DFT results

amorphous oxide with a metal composition of In:Ga:Zn = 2:1:2, O atom (bonded to 3 In at 2.07 to 2.16 Å), pristine, quenched model 2 / LAK on r2SCAN geometries (remark: such values missed their lab check; a learned potential made the glass) / ¹⁷O NMR quadrupolar coupling parameter C_Q 4.38 MHz
amorphous oxide with a metal composition of In:Ga:Zn = 1:2:1, O atom (bonded to 1 In and 2 Ga; 1.59 Å from the defect) at interstitial H (charge -1; as a hydroxyl; nearest metals Ga at 2.5 Å, Ga at 2.6 Å, Ga at 2.6 Å, In at 2.7 Å and Ga at 3.4 Å) / HSE06 on r2SCAN geometries (remark: such values missed their lab check; a learned potential made the glass; metals trap two of the electrons, and in HSE06 such forms are almost never as stable as charge +1; includes a lasting rearrangement of the glass) / ¹⁷O NMR quadrupolar coupling parameter C_Q 3.41 MHz
amorphous oxide with a metal composition of In:Ga:Zn = 2:1:3, O atom (bonded to 3 In; to 4 In without the defect; 3.48 Å from the defect) at interstitial H (charge +1; as a hydroxyl; nearest metals Zn at 2.4 Å, Zn at 2.4 Å, In at 2.7 Å, In at 2.8 Å and In at 2.8 Å) / LAK on r2SCAN geometries (remark: such values missed their lab check; a learned potential made the glass) / ¹⁷O NMR quadrupolar coupling parameter C_Q 3.61 MHz
amorphous InGaO_x (In/Ga = 1/1), O atom (bonded to 1 In and 2 Ga; 3.43 Å from the defect) at an O vacancy (charge 0; the missing O was bonded to 3 In and 1 Ga; nearest metals Ga at 1.7 Å, In at 2.0 Å, In at 2.5 Å, In at 2.7 Å and In at 3.2 Å) / r2SCAN (remark: such values missed their lab check; a learned potential made the glass; it may ionize in a larger cell) / ¹⁷O NMR quadrupolar coupling parameter C_Q 4.95 MHz / quadrupolar asymmetry parameter η_Q 0.86
Ga2O3 in the amorphous state, O atom (bonded to 4 Ga; 3.22 Å from the defect) at an O vacancy (charge 0; the missing O was bonded to 3 Ga; nearest metals Ga at 1.6 Å, Ga at 1.6 Å, Ga at 1.9 Å, Ga at 3.4 Å and Ga at 3.5 Å) / LAK on r2SCAN geometries (remark: such values missed their lab check; a learned potential made the glass) / ¹⁷O NMR quadrupolar coupling parameter C_Q 2.13 MHz
amorphous InGaZnO4 of low density (5.24 g/cm³), O atom (bonded to 1 Ga and 2 Zn at 1.83 to 1.96 Å), defect-free, quenched sample 8 / LAK on r2SCAN geometries (remark: such values missed their lab check; a learned potential made the glass) / ¹⁷O NMR quadrupolar coupling parameter C_Q 4.37 MHz
In2O3 in the amorphous state, O atom (bonded to 4 In; 3.30 Å from the defect) at interstitial H (charge -1; as H on metal; nearest metals In at 1.9 Å, In at 2.0 Å, In at 2.8 Å, In at 2.8 Å and In at 3.1 Å) / LAK on r2SCAN geometries (remark: such values missed their lab check; a learned potential made the glass; usually not the lowest form at this charge; includes a lasting rearrangement of the glass) / ¹⁷O NMR quadrupolar coupling parameter C_Q -1.46 MHz
amorphous oxide with a metal composition of In:Ga:Zn = 2:2:1, O atom (bonded to 2 In and 2 Zn at 1.92 to 2.30 Å), pristine, quenched model 8 / r2SCAN (remark: such values missed their lab check; a learned potential made the glass) / ¹⁷O NMR quadrupolar coupling parameter C_Q 2.60 MHz / quadrupolar asymmetry parameter η_Q 0.81
amorphous oxide with a metal composition of In:Ga:Zn = 1:3:2, O atom (neighbours Ga at 1.83 Å (which has 4 O), Ga at 1.84 Å (4 O), Zn at 2.08 Å (5 O); 2.86 Å from the defect) at an O vacancy holding one H (charge -1; as H on metal; the missing O was bonded to 1 In and 2 Ga; nearest metals Ga at 1.8 Å, Ga at 2.0 Å, Ga at 2.8 Å, In at 3.0 Å and Zn at 3.3 Å) / r2SCAN (remark: such values missed their lab check; a learned potential made the glass; metals trap two of the electrons, and in HSE06 such forms are almost never as stable as charge +1; includes a lasting rearrangement of the glass) / ¹⁷O NMR quadrupolar coupling parameter C_Q -5.15 MHz / quadrupolar asymmetry parameter η_Q 0.56
amorphous oxide with a metal composition of In:Ga:Zn = 10:1:1, O atom (bonded to 3 In and 1 Ga; to 2 In and 1 Ga without the defect; 2.93 Å from the defect) at interstitial H (charge -1; as H on metal; nearest metals In at 1.8 Å, In at 1.9 Å, Ga at 3.1 Å, Ga at 3.3 Å and In at 3.3 Å) / r2SCAN (remark: such values missed their lab check; a learned potential made the glass; usually not the lowest form at this charge; includes a lasting rearrangement of the glass) / ¹⁷O NMR quadrupolar coupling parameter C_Q 3.17 MHz / quadrupolar asymmetry parameter η_Q 0.85
amorphous In-Zn oxide (In:Zn = 2:1), O atom (bonded to 3 In; 3.06 Å from the defect) at an O vacancy (charge +2; the missing O was bonded to 3 In; nearest metals In at 2.2 Å, In at 2.2 Å, In at 2.8 Å, In at 3.3 Å and In at 3.6 Å) / r2SCAN (remark: such values missed their lab check; a learned potential made the glass; includes a lasting rearrangement of the glass) / ¹⁷O NMR quadrupolar coupling parameter C_Q 3.33 MHz / quadrupolar asymmetry parameter η_Q 0.31
amorphous InGaO_x (In/Ga = 1/5), O atom (bonded to 3 Ga at 1.86 to 1.97 Å), pristine, quenched model 1 / r2SCAN with semicore states (remark: such values missed their lab check; a learned potential made the glass) / ¹⁷O NMR quadrupolar coupling parameter C_Q 6.75 MHz
amorphous In-Zn oxide (In:Zn = 1:3), O atom (bonded to 2 In and 2 Zn; 3.30 Å from the defect) at interstitial H (charge +1; as a hydroxyl; nearest metals Zn at 2.4 Å, Zn at 2.5 Å, Zn at 2.5 Å, Zn at 2.5 Å and In at 2.6 Å) / r2SCAN (remark: such values missed their lab check; a learned potential made the glass; the sign means little, as η is near 1) / ¹⁷O NMR quadrupolar coupling parameter C_Q 2.78 MHz / quadrupolar asymmetry parameter η_Q 0.91
amorphous oxide with a metal composition of In:Ga:Zn = 1:1:2, O atom (bonded to 1 In, 1 Ga and 2 Zn; 2.46 Å from the defect) at interstitial H (charge +1; as a hydroxyl; nearest metals Zn at 2.3 Å, In at 2.6 Å, In at 2.8 Å, Ga at 2.8 Å and Zn at 3.3 Å) / HSE06 on r2SCAN geometries (remark: such values missed their lab check; a learned potential made the glass) / ¹⁷O NMR quadrupolar coupling parameter C_Q -3.74 MHz
amorphous oxide with a metal composition of In:Ga:Zn = 5:1:3, O atom (of a hydroxyl; neighbours Zn at 2.25 Å (which has 5 O), In at 2.33 Å (6 O), In at 2.48 Å (5 O); H at 0.969 Å; 0.97 Å from the defect) at interstitial H (charge +1; as a hydroxyl; nearest metals Zn at 2.6 Å, In at 2.8 Å, Zn at 2.8 Å, In at 2.9 Å and Ga at 3.0 Å) / r2SCAN (remark: such values missed their lab check; a learned potential made the glass; includes a lasting rearrangement of the glass) / ¹⁷O NMR quadrupolar coupling parameter C_Q -6.73 MHz / quadrupolar asymmetry parameter η_Q 0.53
amorphous oxide with a metal composition of In:Ga:Zn = 1:1:4, O atom (bonded to 1 In, 1 Ga and 2 Zn at 1.86 to 2.23 Å), pristine, quenched model 3 / r2SCAN with semicore states (remark: such values missed their lab check; a learned potential made the glass) / ¹⁷O NMR quadrupolar coupling parameter C_Q 3.60 MHz
amorphous oxide with a metal composition of In:Ga:Zn = 2:1:1, O atom (bonded to 2 In and 1 Ga; 3.91 Å from the defect) at interstitial H (charge -1; as H on metal; nearest metals Zn at 1.6 Å, Ga at 1.8 Å, In at 3.0 Å, In at 3.2 Å and Zn at 3.3 Å) / r2SCAN (remark: such values missed their lab check; a learned potential made the glass; usually not the lowest form at this charge) / ¹⁷O NMR quadrupolar coupling parameter C_Q 5.33 MHz / quadrupolar asymmetry parameter η_Q 0.42
amorphous InZnO_x (In/Zn = 1/2), O atom (bonded to 4 Zn; 2.90 Å from the defect) at interstitial H (charge +1; as a hydroxyl; nearest metals Zn at 2.4 Å, Zn at 2.6 Å, Zn at 2.6 Å, In at 2.7 Å and Zn at 2.8 Å) / HSE06 on r2SCAN geometries (remark: such values missed their lab check; a learned potential made the glass) / ¹⁷O NMR quadrupolar coupling parameter C_Q 2.45 MHz
amorphous oxide with a metal composition of In:Ga:Zn = 5:1:6, O atom (bonded to 3 Zn; 2.62 Å from the defect) at an O vacancy holding one H (charge +1; as H on metal; the missing O was bonded to 2 In and 2 Zn; nearest metals Zn at 2.0 Å, In at 2.2 Å, Zn at 2.2 Å, In at 2.3 Å and Ga at 3.7 Å) / HSE06 on r2SCAN geometries (remark: such values missed their lab check; a learned potential made the glass) / ¹⁷O NMR quadrupolar coupling parameter C_Q -3.33 MHz
amorphous oxide with a metal composition of In:Ga:Zn = 4:2:3, O atom (bonded to 2 In and 1 Ga; 3.71 Å from the defect) at an O vacancy (charge +2; the missing O was bonded to 2 In and 2 Zn; nearest metals Zn at 2.3 Å, In at 2.5 Å, Zn at 2.6 Å, In at 3.1 Å and In at 3.3 Å) / r2SCAN (remark: such values missed their lab check; a learned potential made the glass; the sign means little, as η is near 1) / ¹⁷O NMR quadrupolar coupling parameter C_Q -3.24 MHz / quadrupolar asymmetry parameter η_Q 0.95
amorphous Ga-Zn oxide (Ga:Zn = 1:1), O atom (bonded to 1 Ga and 2 Zn; 2.70 Å from the defect) at an O vacancy (charge 0; the missing O was bonded to 1 Ga and 2 Zn; nearest metals Ga at 1.4 Å, Zn at 1.6 Å, Zn at 2.2 Å, Ga at 3.1 Å and Ga at 3.5 Å) / LAK on r2SCAN geometries (remark: such values missed their lab check; a learned potential made the glass) / ¹⁷O NMR quadrupolar coupling parameter C_Q 4.60 MHz
amorphous oxide with a metal composition of In:Ga:Zn = 1:4:1, O atom (bonded to 2 In and 1 Ga at 1.83 to 2.13 Å), pristine, quenched model 2 / HSE06 on r2SCAN geometries (remark: such values missed their lab check; a learned potential made the glass; the sign means little, as η is near 1) / ¹⁷O NMR quadrupolar coupling parameter C_Q 4.44 MHz
amorphous InGaO_x (In/Ga = 3/1), O atom (bonded to 3 In and 1 Ga at 1.83 to 2.55 Å), pristine, quenched model 1 / HSE06 on r2SCAN geometries (remark: such values missed their lab check; a learned potential made the glass) / ¹⁷O NMR quadrupolar coupling parameter C_Q 2.15 MHz
amorphous oxide with a metal composition of In:Ga:Zn = 1:3:6, O atom (bonded to 2 Ga and 2 Zn at 1.83 to 2.43 Å), pristine, quenched model 4 / r2SCAN (remark: such values missed their lab check; a learned potential made the glass) / ¹⁷O NMR quadrupolar coupling parameter C_Q 3.72 MHz / quadrupolar asymmetry parameter η_Q 0.73